First-principles data

Within PET-OMAD-S (machine-learned potential), PdCu₄Sb in F4̄3m, No. 216 (+2.25% shear strain between [001] and [110]) is found to have a strain energy of 0.786 meV atom⁻¹ and a shear stress component of 0.847 GPa.